First-principles data

compound & symmetry & case & functional & remark & surface energy [J/m^2] \\
\hline
TaMo$_{3}$C$_{2}$N$_{2}$(11$\bar{2}$0) slab & P$\bar{6}$m2 & 4.3 Å film & hybrid DFT (HSE06) & doubtful: it includes the strain energy of another functional's geometry & 3.27 \\
CaAg2GeF8 & Cmmm & (010) surface, 7.6 Å film & DFT (LDA) & doubtful: it includes the strain energy of another functional's geometry & 0.21 \\
calcium manganese ruthenium silicide CaMnRuSi$_{2}$ & I$\bar{4}$m2 & (100) face, 4.0 Å film & hybrid DFT (HSE06) & doubtful: it includes the strain energy of another functional's geometry & 1.45 \\
Y-Cu-Al compound YCu$_{4}$Al$_{2}$ & I4/mmm & (101) face, 11.9 Å film & HISS & doubtful: it includes the strain energy of another functional's geometry & 1.52 \\
Na3LaCl6 & R-3 & (11-20) surface, 7.0 Å film & hybrid DFT (HSE06) & - & 0.15 \\
Y-Au-Ag compound Y$_{3}$Au$_{2}$Ag$_{3}$ & P$\bar{6}$2m & (10$\bar{1}$0) face, 6.4 Å film & TM & doubtful: it includes the strain energy of another functional's geometry & 1.57 \\
niobium iron arsenide Nb$_{6}$FeAs$_{2}$ & P$\bar{6}$2m & (10$\bar{1}$0) face, 18.3 Å film & DFT (r2SCAN) & - & 1.76 \\
Hf-Au-In compound Hf$_{2}$Au$_{2}$In & P4$_{2}$/mnm & (101) face, 10.2 Å film & DFT (r2SCAN) & - & 1.56 \\